{"compound": "clean GaAs (110)", "system": "reaction PH3(g) → PH2* + H* (dissociative adsorption; PH2 goes to the Ga atom and H to the As atom) at two top atoms that face each other across a trough (bare Ga and bare As), cell cross-section 1.35 nm² parallel to the surface", "method": "r2SCAN+rVV10", "length of the new P-Ga bond in the product [Å]": 2.35, "length of the new H-As bond in the product [Å]": 1.51}
{"compound": "indium phosphide", "system": "complex of a Si substitutional on In and an In monovacancy, charge -1, spin 1/2, about C1 symmetry, nucleus: In with 4 P at 2.54 to 2.61 Å, 2.55 Å from the atom with the most spin", "method": "DD-PBE0 on HSE06 geometries", "remark": "the isotropic part lacks core polarization", "isotropic ¹¹⁵In hyperfine coupling a [MHz]": -94.5, "axial ¹¹⁵In hyperfine coupling b (A∥ = a + 2b) [MHz]": 3.18}
{"compound": "quartz (silica)", "space_group": "P3221", "system": "complex of a Zr substitutional on Si and F in an interstitial position, charge 0, spin 1/2, about C1 symmetry, nucleus: Si with 4 O at 1.61 Å, 3.32 Å from the atom with the most spin", "method": "DD-PBE0 on HSE06 geometries", "net spin on the atom (in its Voronoi cell) [electrons]": -0.001}
{"compound": "gas-phase conversion of IrCl3 to Ir(NH2NH)Cl2 via protonolysis by N2H4 with release of HCl", "method": "ωB97M-V//ωB97X-D3(BJ)", "remark": "this method missed its lab check on activation energies; strong spin-orbit coupling is left out", "transition-state enthalpy at 298 K (relative to the separated reactants, triplet path, step 2 of 2) [kJ/mol]": -69.4}
{"compound": "orthorhombic PZO", "space_group": "Pbam", "system": "K substitutional on Zr", "method": "r2SCAN", "remark": "this charge state isn't settled", "distance from the K atom to its nearest neighbour, O (charge +3) [Å]": 2.52, "displacement of the K atom from the lattice site (charge +3) [Å]": 0.38, "distance from the K atom to its nearest neighbour, O (charge +1) [Å]": 2.41, "displacement of the K atom from the lattice site (charge +1) [Å]": 0.34, "distance from the K atom to its nearest neighbour, O (charge -3) [Å]": 2.39, "displacement of the K atom from the lattice site (charge -3) [Å]": 0.31}
{"compound": "FE Hf0.5Zr0.5O2(001) (Pca2_1) between Si-terminated CoSi2(001) plates with no voltage across them", "system": "8 cation planes thick, ordered alloy, fluorite-type CoSi2 strained to fit the film, abrupt single-domain model, polarization counted from cubic fluorite, with 1 O added for each outermost cation at its top interface", "method": "PBEsol on r2SCAN+rVV10 geometries", "remark": "not checked against measurements; the electrode is strained by up to 5.1%; an electrode reconstructed", "difference between the polarities in the two interfaces' mean electron barrier (polarized up minus down) [eV]": -0.13, "energy difference between the polarities (polarized up minus down) [J/m²]": -0.11}
{"compound": "cubic ordered In0.25Al0.75As", "space_group": "P-43m", "system": "Rh substitutional on In, alloy with ordered site occupancies", "method": "DD-RSH-CAM", "remark": "a charge may not be stable", "highest stable charge [e]": 2, "lowest stable charge [e]": -2}
{"compound": "distorted cubic TaN(100) without adsorbates", "system": "surface Ta atom (bonded to 5 N, and to As of the adsorbate; 0.6 Å below the adsorbate-free surface's top heavy atom) beside intact adsorbed AsH3, surface coverage 0.65 nm⁻²", "method": "RPBE ΔSCF on r2SCAN+rVV10 geometries", "remark": "its lab check passed, but had no case like this; the thin slab distorts; the surface is metastable, as it has a lower form; the slab is probably too thin, so it may be 0.4 eV off; at best metastable, as a reacted form is lower", "core-level Ta 4f7/2 binding-energy shift (relative to the substrate's own line) [eV]": -0.24}
{"compound": "the reaction AlH(N(CH3)2)2* → AlH(N(CH3)2)* + N(CH3)2* on Al-terminated D023-ZrAl3(110)", "method": "harmonic transition-state theory on rev-vdW-DF2", "remark": "this method missed its lab check on barriers", "log10 of the forward rate constant in s⁻¹ (200 °C)": 4.9, "log10 of the forward rate constant in s⁻¹ (300 °C)": 6.5, "log10 of the forward rate constant in s⁻¹ (400 °C)": 7.6, "log10 of the backward rate constant in s⁻¹ (300 °C, per site at unit coverages)": 4.8, "log10 of the reaction probability per collision from the gas (300 °C)": 0.0}
{"compound": "monoclinic ZrO2", "space_group": "P21/c", "system": "F on O's site next to Ga on Zr's site, charge -1, spin 1/2, on the O site with 3 Zr at a mean 2.09 Å, about C1 symmetry", "method": "DD-PBE0 on HSE06 geometries", "remark": "this charge is never the stable one", "net spin on all the F atoms [electrons]": 0.05, "net spin on all the Ga atoms [electrons]": 0.48, "net spin on all the O atoms [electrons]": 0.34, "net spin on all the Zr atoms [electrons]": 0.13}
{"compound": "amorphous In-Zn-O with In:Zn = 2:1", "system": "In atom (with a share of the trapped electrons; neighbours O at 2.07, 2.11 and 2.15 Å; nearest metal In at 2.94 Å; 3.76 Å from the defect) at an O vacancy holding one H (charge -1; as H on metal; the missing O was bonded to 3 In and 1 Zn; nearest metals In at 1.8 Å, In at 2.3 Å, Zn at 2.7 Å, In at 3.7 Å and In at 3.8 Å)", "method": "r2SCAN", "remark": "such values missed their lab check, which had only other elements; a learned potential made the glass; it may ionize in a larger cell; metals trap two of the electrons, and in HSE06 such forms are almost never as stable as charge +1", "quadrupole coupling C_Q of ¹¹⁵In [MHz]": -199, "field-gradient asymmetry η": 0.78}
{"compound": "trigonal Pd2Al3", "space_group": "P-3m1", "system": "D5₁₃ lattice, pulled along [10-10], other five stress components held at zero", "method": "PBEsol", "remark": "not checked against measurements", "engineering tensile strain at the peak stress [%]": 17.5}
{"compound": "reconstructed NH2,NH-terminated amorphous Si3N4 after addition of HF at 5.2 per nm²", "system": "recoil ejection of NH3 from the surface, one trajectory at 0 K in a 1.16 nm² cell, NH3 (no covalent bonds to the surface, N 2.21 Å under the highest atom) recoiling as a whole along the outward normal with 0.5899 eV", "method": "r2SCAN molecular dynamics", "remark": "may be off, as the trajectory didn't conserve energy well; a learned potential made the glass", "gain in potential energy (at 20.8 fs) [eV]": 0.06, "gain in potential energy (at 41.8 fs) [eV]": 0.14, "gain in potential energy (at 65.8 fs) [eV]": 0.24, "gain in potential energy (at 91.3 fs) [eV]": 0.32, "gain in potential energy (at 119.8 fs) [eV]": 0.37, "gain in potential energy (at 149.8 fs) [eV]": 0.39}
{"compound": "Si2H6(ads) → SiH3SiH2(ads) + H(ads) on Me-amd-precovered (2.5 nm⁻²) Rh(111)", "system": "1.57 nm² cell, Me-amd: N,N'-dimethylacetamidinate", "method": "harmonic transition-state theory on rev-vdW-DF2", "remark": "this method missed its lab check on clean surfaces' barriers; the saddle has no imaginary mode on a rigid slab; the saddle is mainly another motion than the bond's breaking; further bonds break past the saddle", "log10 of the reaction probability per collision from the gas (300 °C, if the layer doesn't block it)": -3.3}
{"compound": "bixbyite indium(III) oxide", "space_group": "Ia-3", "system": "complex of a Mo substitutional on In and a N substitutional on O, charge +1, spin 1/2, on the In site with 6 O at a mean 2.19 Å, about C1 symmetry, nucleus: In with 6 O at 2.12 to 2.24 Å, 3.95 Å from the atom with the most spin", "method": "HSE06", "remark": "the isotropic part lacks core polarization", "principal ¹¹⁵In hyperfine value (smallest in size) [MHz]": 50.8, "principal ¹¹⁵In hyperfine value (middle in size) [MHz]": 50.9, "principal ¹¹⁵In hyperfine value (largest in size) [MHz]": 56.0}
{"compound": "aluminum nitride", "system": "complex of a Ga substitutional on Al and a Zr substitutional on Al, charge 0, spin 1/2, about Cs symmetry, nucleus: N with 3 Al at 1.85 to 1.87 Å and 1 Zr at 2.14 Å, 2.14 Å from the atom with the most spin", "method": "PBEsol on HSE06 geometries", "remark": "the sign means little, as η is near 1", "quadrupole coupling eQVzz/h of ¹⁴N [MHz]": 0.52}